First-principles data

Al$_{2}$B$_{4}$N$_{5}$P (R3), free-standing 2D crystal, 1 ML; HSE12s; theoretical minimum direct band gap: 2.994 eV
SnGe4S2Te3 (R3m), (11-20) surface, 8.1 Å film; DFT (LDA); theoretical minimum direct band gap: 0.886 eV